| crystal | symmetry | case | functional | bulk modulus [GPa] |
|---|---|---|---|---|
| BaSc2Al2O7 | P63/m | at 4.5 GPa | HSE06 | 161 |